compound	space group	case	theory	result
InAg3Li4S4	#215	-	PBE	lowest zone-centre optic mode frequency (negative when imaginary) 20.19 cm⁻¹; birefringence Δn (ne − no) 0.000
BeAl2S4	-	2D sheet	PBEsol	mean distance to the closest neighbouring atom 2.238 Å; separation of the outermost nuclei along the surface normal 8.777 Å; lattice constant a 3.537 Å; average of the 6 shortest interatomic distances from the Be site 2.345 Å
InSbNi2O6	#146	+1% biaxial strain in the (0001) plane	PBEsol	strain perpendicular to the (0001) plane -1.141 %
Li2SeO	P63mc	-	PBE	electronic DOS in a window of about ±0.2 eV centered on the Fermi energy 0.180 states/eV per atom
Hf3TaSe7Te	#156	-	PBE	electronic DOS in a window of about ±0.4 eV centered on the Fermi energy 0.278 states/eV per atom
MoS2	-	2D sheet, -2.4% biaxial strain in its plane	LDA	mh* (harmonic average over directions) 0.615 m0
CdSnPSb	#160	at 6 GPa	PBEsol	volume change -9.331 %
In5Ga3Se5S3	#6	-	r²SCAN+rVV10	CBM effective mass 0.16 m0